Computed values

r2SCAN+rVV10 run on zinc blende Al0.67Sc0.33N with Zn on 4.17% of the cation sites and Ti on 4.17% of the cation sites, stress-free, one quasi-random Al28Sc16Ti2Zn2N48 cell (remark: not checked against measurements) finished: energy referenced to the wurtzite polymorph = 108.8 meV per formula unit
r2SCAN+rVV10 run on h-BN-like AlN with 25% Er substitution on the cation sublattice, layers constrained to be planar, stress-free, one quasi-random Al36Er12N48 cell (remark: not checked against measurements) finished: energy referenced to the wurtzite polymorph = 226.0 meV per formula unit
DFT (r2SCAN) run on layered hexagonal (held flat) GaN with Ca on 16.7% of the cation sites and Ge on 16.7% of the cation sites, stress-free, one quasi-random Ga32Ca8Ge8N48 cell (remark: not checked against measurements) finished: energy referenced to the wurtzite polymorph = 402.3 meV per formula unit
DFT (r2SCAN) run on hafnium-doped rocksalt GaN, dopant site fraction 6.25%, compensating cation-vacancy site fraction 2.08%, stress-free, one quasi-random Ga44Hf3N48 cell (remark: the same calculation in r2SCAN+rVV10 missed its lab check) finished: energy referenced to the wurtzite polymorph = 773.8 meV per formula unit
DFT (r2SCAN) run on h-BN-like AlN with 16.7% Dy substitution on the cation sublattice, layers constrained to be planar, stress-free, one quasi-random Al40Dy8N48 cell (remark: not checked against measurements) finished: energy referenced to the wurtzite polymorph = 256.5 meV per formula unit
HSE06 on r2SCAN+rVV10 geometries run on rock salt AlN with B on 8.33% of the cation sites, stress-free, one quasi-random Al44B4N48 cell (remark: the same calculation in r2SCAN+rVV10 missed its lab check) finished: energy referenced to the wurtzite polymorph = 366.0 meV per formula unit
HSE06 on r2SCAN+rVV10 geometries run on rock-salt phase of GaN containing 6.25 at.% Ca (cation basis) with a compensating N-site vacancy fraction of 2.08%, stress-free, one quasi-random Ga45Ca3N47 cell (remark: the same calculation in r2SCAN+rVV10 missed its lab check) finished: energy referenced to the wurtzite polymorph = 776.5 meV per formula unit
DFT-PBEsol run on zinc blende GaN doped with 4.17% Yb on the cation sites, stress-free, one quasi-random Ga46Yb2N48 cell (remark: not checked against measurements) finished: energy referenced to the wurtzite polymorph = 16.8 meV per formula unit
DFT-PBEsol run on h-BN-like ZnO with 41.7% Be substitution on the cation sublattice, layers constrained to be planar, stress-free, one quasi-random Zn28Be20O48 cell (remark: not checked against measurements) finished: energy referenced to the wurtzite polymorph = 220.8 meV per formula unit
DFT-PBEsol run on Al0.67Sc0.33N with 18.8% cation-site Ge doping compensated by 6.25% cation-site vacancies in the layered-hexagonal (h-BN-type) phase, layers held planar, stress-free, one quasi-random Al20Sc16Ge9N48 cell (remark: not checked against measurements) finished: energy referenced to the wurtzite polymorph = 88.0 meV per formula unit
DFT (r2SCAN) run on h-BN-like Al0.67Sc0.33N with 16.7% Gd substitution on the cation sublattice, layers constrained to be planar, stress-free, one quasi-random Al24Sc16Gd8N48 cell (remark: not checked against measurements) finished: energy referenced to the wurtzite polymorph = 120.2 meV per formula unit
DFT (LDA) run on cubic zinc-blende GaN with 12.5% of the cations substituted by Zn and 12.5% by Si, stress-free, one quasi-random Ga36Zn6Si6N48 cell (remark: not checked against measurements) finished: energy referenced to the wurtzite polymorph = -30.3 meV per formula unit